Calculated properties

- vanadium disilicide (VSi$_2$) (space group Fddd, #70), -1.5% biaxial strain in the (100) plane: vdW-DF2 (remark: without LO-TO splitting) highest-frequency Γ mode without LO–TO splitting 453 cm⁻¹
- Ti$_2$PdSi$_2$ (space group Immm, #71): r2SCAN (remark: without LO-TO splitting) highest-frequency Γ mode without LO–TO splitting 503 cm⁻¹
- CdZn2HgSeTe3 (space group Cm), +2% biaxial strain in the (001) plane, other dimensions held: PBEsol (remark: without LO-TO splitting) highest-frequency Γ mode without LO–TO splitting 171 cm⁻¹
- Zn3C (space group R-3m): PET-OMat-S (machine-learned potential) (remark: without LO-TO splitting) highest-frequency Γ mode without LO–TO splitting 385 cm⁻¹
- ordered Cs$_{1.5}$Rb$_{0.5}$Se (space group P$\bar{4}$m2, #115): PET-MAD-S 1.6 (machine-learned potential) (remark: without LO-TO splitting) highest-frequency Γ mode without LO–TO splitting 103 cm⁻¹
- WCu$_4$Al$_3$ (space group P4/mmm, #123): PBEsol (remark: without LO-TO splitting) highest-frequency Γ mode without LO–TO splitting 293 cm⁻¹
- Ga$_5$P$_3$AsSb (space group R3m, #160): r2SCAN (remark: without LO-TO splitting) highest-frequency Γ mode without LO–TO splitting 374 cm⁻¹
- rock-salt TiC (space group Fm-3m), +2% uniaxial strain along [111], other dimensions held: GFN1-xTB (tight binding) (remark: without LO-TO splitting) highest-frequency Γ mode without LO–TO splitting 363 cm⁻¹
- Cd$_2$Al (space group P$\bar{6}$2m, #189): HSE06 (remark: without LO-TO splitting) highest-frequency Γ mode without LO–TO splitting 210 cm⁻¹
- full-Heusler NbFe2Al (space group Fm-3m): r2SCAN (remark: without LO-TO splitting) highest-frequency Γ mode without LO–TO splitting 349 cm⁻¹
- RbKAgTiOF$_5$ (space group Imm2, #44): SevenNet-l3i5 (machine-learned potential) (remark: without LO-TO splitting) highest-frequency Γ mode without LO–TO splitting 868 cm⁻¹
- Ti$_2$CoAl$_3$ (space group R$\bar{3}$m, #166): HSE06 (remark: without LO-TO splitting) highest-frequency Γ mode without LO–TO splitting 545 cm⁻¹
- zinc-blende aluminum monophosphide (space group F$\bar{4}$3m, #216), +4.5% shear strain between [110] and [001]: r2SCAN (remark: without LO-TO splitting) highest-frequency Γ mode without LO–TO splitting 446 cm⁻¹; vs experiment: unstrained AlP (F-43m): zone-centre TO phonon = 54.6 meV (300 K)
- Ga$_5$PAsSb$_3$ (space group R3m, #160), +1.5% uniaxial strain along [11-20]: PBEsol (remark: without LO-TO splitting) highest-frequency Γ mode without LO–TO splitting 337 cm⁻¹
- CrIr (space group Pmma): HSE06 (remark: without LO-TO splitting) highest-frequency Γ mode without LO–TO splitting 282 cm⁻¹
- Hf$_2$CSn MAX phase, +2.25% shear strain between [1-100] and [0001]: r2SCAN (remark: without LO-TO splitting) highest-frequency Γ mode without LO–TO splitting 588 cm⁻¹